DFT results

HSE06 hybrid DFT predicts that NaPF6 (Fm-3m) has a calculated band gap of 9.8 eV. r2SCAN meta-GGA predicts that Fe8Co2Ge (C2/m) has a density of 8.18 g/cm³, an energy above competing phases of 35 meV/atom, a cohesive energy of 4.69 eV/atom and a states at Fermi level of 0.40 per eV per atom.